{"formula": "gaseous As(CF3)3", "case": "name: tris(trifluoromethyl)arsine", "xc": "r2SCAN-D4//ωB97X-D3(BJ)", "remark": "this method's mean absolute error is over its lab check's limit", "first vertical ionization energy [eV]": 10.95}
{"formula": "gaseous CuBr2", "case": "name: copper dibromide", "xc": "B2GP-PLYP-D3(BJ)//ωB97X-D3(BJ)", "first vertical ionization energy [eV]": 9.33}
{"formula": "gaseous ZnMe(OH)", "case": "name: hydroxo(methyl)zinc", "xc": "PBE0-D3(BJ)//ωB97X-D3(BJ)", "remark": "not checked against measurements", "first vertical ionization energy [eV]": 10.40, "ionization energy (adiabatic) [eV]": 9.98}
{"formula": "gaseous SbS2", "case": "name: antimony disulfide", "xc": "r2SCAN-D4//ωB97X-D3(BJ)", "remark": "not checked against measurements", "first vertical ionization energy [eV]": 9.11, "adiabatic ionization potential with rearrangement of the cation [eV]": 7.68, "VEA [eV]": 3.00, "adiabatic electron affinity [eV]": 3.27, "anion VDE [eV]": 3.31}
{"formula": "gaseous SiF3(OSiMe3)", "case": "name: trifluoro(trimethylsiloxy)silane", "xc": "r2SCAN-D4//ωB97X-D3(BJ)", "remark": "not checked against measurements", "first vertical ionization energy [eV]": 10.34, "ionization energy (adiabatic) [eV]": 9.49}
{"formula": "gaseous C3F8", "case": "name: octafluoropropane", "xc": "r2SCAN-D4//ωB97X-D3(BJ)", "remark": "this method's mean absolute error is over its lab check's limit", "first vertical ionization energy [eV]": 12.56}
{"formula": "gaseous C2HF", "case": "name: fluoroacetylene", "xc": "B2GP-PLYP-D3(BJ)//ωB97X-D3(BJ)", "first vertical ionization energy [eV]": 11.35, "ionization energy (adiabatic) [eV]": 11.09}
{"formula": "gaseous SeHF", "case": "name: fluorohydridoselenium", "xc": "ωB97M-V//ωB97X-D3(BJ)", "remark": "not checked against measurements", "first vertical ionization energy [eV]": 9.91, "ionization energy (adiabatic) [eV]": 9.81, "VEA [eV]": 0.06, "anion VDE [eV]": 2.66}
{"formula": "gaseous AsCl2(NEt2)", "case": "name: dichloro(diethylamino)arsine", "xc": "r2SCAN-D4//ωB97X-D3(BJ)", "remark": "not checked against measurements", "first vertical ionization energy [eV]": 8.58, "adiabatic electron affinity [eV]": 1.43, "anion VDE [eV]": 2.89}
{"formula": "gaseous SnF4(AsH3)", "case": "name: (arsine)tetrafluorotin", "xc": "B2GP-PLYP-D3(BJ)//ωB97X-D3(BJ)", "remark": "not checked against measurements", "first vertical ionization energy [eV]": 11.74, "IE_ad (cation made up of loosely associated fragments) [eV]": 9.76, "VEA [eV]": 0.86, "AEA (anion consists of loosely bound fragments) [eV]": 2.13, "anion VDE (anion is a weakly bound complex of fragments) [eV]": 4.13}
{"formula": "gaseous BH(AsH3)", "case": "name: (arsine)hydridoboron", "xc": "CCSD(T)//ωB97X-D3(BJ)", "remark": "not checked against measurements; a ground state's spin is unsure; a species has a lower, rearranged form; the neutral has a lower form", "first vertical ionization energy [eV]": 7.04, "adiabatic ionization potential with rearrangement of the cation [eV]": 6.34, "adiabatic electron affinity (AEA) for forming the rearranged anion [eV]": 3.77}
{"formula": "gaseous SeH(SiMe3)", "case": "name: hydrido(trimethylsilyl)selenium", "xc": "ωB97M-V//ωB97X-D3(BJ)", "remark": "not checked against measurements", "first vertical ionization energy [eV]": 8.77, "ionization energy (adiabatic) [eV]": 8.48}
{"formula": "gaseous InCl2(NMe3)", "case": "name: dichloro(trimethylamine)indium", "xc": "B2GP-PLYP-D3(BJ)//ωB97X-D3(BJ)", "remark": "not checked against measurements", "first vertical ionization energy [eV]": 7.71, "ionization energy (adiabatic) [eV]": 6.68, "VEA [eV]": 1.76, "adiabatic electron affinity [eV]": 2.63, "anion VDE [eV]": 3.37}
{"formula": "gaseous Nb(NtBu)(OH)", "case": "name: (tert-butylimido)(hydroxo)niobium", "xc": "B2GP-PLYP-D3(BJ)//ωB97X-D3(BJ)", "remark": "not checked against measurements; a ground state's spin is unsure", "first vertical ionization energy [eV]": 6.45, "ionization energy (adiabatic) [eV]": 6.13, "adiabatic electron affinity [eV]": 0.75, "anion VDE [eV]": 1.00}
{"formula": "gaseous GeH(OH)2", "case": "name: hydridodihydroxogermanium", "xc": "B2GP-PLYP-D3(BJ)//ωB97X-D3(BJ)", "remark": "not checked against measurements", "first vertical ionization energy [eV]": 8.56, "ionization energy (adiabatic) [eV]": 7.41, "VEA [eV]": 1.06, "adiabatic electron affinity [eV]": 1.87, "anion VDE [eV]": 2.56}
{"formula": "gaseous ScCl3", "case": "name: scandium trichloride", "xc": "ωB97M-V//ωB97X-D3(BJ)", "remark": "not checked against measurements", "first vertical ionization energy [eV]": 11.67, "ionization energy (adiabatic) [eV]": 10.93, "VEA [eV]": 1.62, "adiabatic electron affinity [eV]": 1.92, "anion VDE [eV]": 2.20}